Calculated properties

Crystal; Symmetry; Method; Unit-cell edge length a [Å]; Lattice parameter c [Å]; Density ρ [g/cc]; Average nearest-neighbor distance ⟨dNN⟩ [Å]; Minimum first-shell distance around Te [Å]; Longest Te–neighbour distance in the first coordination sphere [Å]
PbHg2Te3; P-3m1; DFT (r2SCAN); 4.414; 10.76; 9.070; 3.093; 3.056; 3.201